Simulation summary

Crystal	Case	Theory	Eckart transmission coefficient for the highest-energy transition state at 100 °C	Eckart transmission coefficient for the highest-energy transition state at 200 °C	Eckart transmission coefficient for the highest-energy transition state at 300 °C	Eckart transmission coefficient for the highest-energy transition state at 400 °C
the gas-phase abstraction Rh(EtCp)(chd) + OH → Rh(cyclo[C(CH2CH2)CHCHCHCH])(chd) + H2O	chd: 1,3-cyclohexadiene	ωB97M-V//ωB97X-D3(BJ)	1	1	1	1